Bi2SiO4(SO4) (I-4, tetragonal) by r2SCAN+rVV10 -> density ρ 7.11 g/cc, signed distance to the hull of all other phases (positive above) 99 meV per atom, cohesive energy 4.81 eV atom⁻¹
TaSeS (R3m, rhombohedral) by r2SCAN+rVV10 -> density ρ 7.74 g/cc, signed distance to the hull of all other phases (positive above) 4 meV per atom, total DOS at the Fermi energy 0.52 per eV per atom
Hf6Ga3Ge6SiTe2 (I-4m2, tetragonal) by r2SCAN+rVV10 -> density ρ 9.95 g/cc, signed distance to the hull of all other phases (positive above) 35 meV per atom, cohesive energy 5.23 eV atom⁻¹, total DOS at the Fermi energy 0.30 per eV per atom
Ba3Sr6In2As6Te3 (Aem2, orthorhombic) by r2SCAN+rVV10 -> density ρ 4.85 g/cc, signed distance to the hull of all other phases (positive above) 56 meV per atom, cohesive energy 3.90 eV atom⁻¹
Sc2MgHfGa2B7 (R-3m, rhombohedral) by r2SCAN -> density ρ 5.66 g/cc, cohesive energy 5.70 eV atom⁻¹, total DOS at the Fermi energy 0.217 per eV per atom
W4Ni2Rh3Ir7 (Pm, monoclinic) by r2SCAN -> density ρ 18.61 g/cc, signed distance to the hull of all other phases (positive above) 12 meV per atom, cohesive energy 7.02 eV atom⁻¹, total DOS at the Fermi energy 0.71 per eV per atom
ScPt5Ge (I4/mmm, tetragonal) by r2SCAN -> density ρ 16.08 g/cc, signed distance to the hull of all other phases (positive above) 38 meV per atom, cohesive energy 6.01 eV atom⁻¹, total DOS at the Fermi energy 0.51 per eV per atom
Fe10Pt17Al3 (C2, monoclinic) by r2SCAN -> density ρ 15.36 g/cc, cohesive energy 5.57 eV atom⁻¹, total DOS at the Fermi energy 0.464 per eV per atom
Ag3SF (P-1) by r2SCAN+rVV10 -> density ρ 7.62 g/cc, signed distance to the hull of all other phases (positive above) -15 meV per atom, cohesive energy 3.26 eV atom⁻¹
corundum-type lutetium(III) sulfide by r2SCAN -> density ρ 6.26 g/cc, signed distance to the hull of all other phases (positive above) 16 meV per atom, cohesive energy 5.81 eV atom⁻¹; vs expt.: density 6.26 g/cm³ (rhombohedral, 298 K)
Ti2IrPtGe2 (P-4m2, tetragonal) by r2SCAN -> density ρ 9.97 g/cc, signed distance to the hull of all other phases (positive above) 17 meV per atom, cohesive energy 5.83 eV atom⁻¹, total DOS at the Fermi energy 0.94 per eV per atom
Cd2ZrSiN4 (Pc, monoclinic) by r2SCAN -> density ρ 6.02 g/cc, signed distance to the hull of all other phases (positive above) 110 meV per atom, cohesive energy 4.74 eV atom⁻¹
La5Ga3Ti3O18 (C2/m, monoclinic) by HSE06 -> density ρ 6.34 g/cc, signed distance to the hull of all other phases (positive above) 37 meV per atom
Sr2MnTiO6 (P4/mbm, tetragonal) by r2SCAN -> density ρ 5.44 g/cc, signed distance to the hull of all other phases (positive above) 21 meV per atom, cohesive energy 5.88 eV atom⁻¹
Ba4Zn4Ge19 (R3, rhombohedral) by r2SCAN -> density ρ 5.81 g/cc, cohesive energy 3.57 eV atom⁻¹
GaAsSe (Pbam) by r2SCAN -> density ρ 4.80 g/cc, signed distance to the hull of all other phases (positive above) -5 meV per atom, cohesive energy 3.24 eV atom⁻¹
HfTa7O20 (P1, triclinic) by r2SCAN -> density ρ 8.59 g/cc, signed distance to the hull of all other phases (positive above) 59 meV per atom, cohesive energy 7.30 eV atom⁻¹
RuSn4Te2 (P-3m1) by PBEsol -> density ρ 7.43 g/cc, signed distance to the hull of all other phases (positive above) 173 meV per atom, total DOS at the Fermi energy 0.91 per eV per atom
PdPtIn2 (P-3m1, trigonal) by r2SCAN -> density ρ 11.67 g/cc, signed distance to the hull of all other phases (positive above) 105 meV per atom, cohesive energy 4.15 eV atom⁻¹, total DOS at the Fermi energy 0.37 per eV per atom
PtBr2F2 (Pmna, orthorhombic) by rev-vdW-DF2 -> density ρ 6.92 g/cc, signed distance to the hull of all other phases (positive above) 23 meV per atom
V6MoSe14 (Cm, monoclinic) by r2SCAN+D4 -> density ρ 5.80 g/cc, signed distance to the hull of all other phases (positive above) 15 meV per atom
PaNiAs (P-6m2) by r2SCAN -> density ρ 11.21 g/cc, signed distance to the hull of all other phases (positive above) -35 meV per atom, cohesive energy 5.56 eV atom⁻¹, total DOS at the Fermi energy 0.19 per eV per atom
TiWB2 (Amm2, orthorhombic) by r2SCAN -> density ρ 10.27 g/cc, signed distance to the hull of all other phases (positive above) 11 meV per atom, cohesive energy 7.08 eV atom⁻¹, total DOS at the Fermi energy 0.18 per eV per atom
ZrTcC2 (Pnma, orthorhombic) by PBE0 -> density ρ 7.95 g/cc, signed distance to the hull of all other phases (positive above) 212 meV per atom